{"compound": "CsCaHClF", "space_group": "Pmmm", "method": "HISS", "remark": "doubtful: the cell and its end members may not have kept one structure", "energy of mixing ΔE_mix (reference states: CsCaHF2 and CsCaHCl2, both in space group P4/mmm) [meV/atom]": 47.23}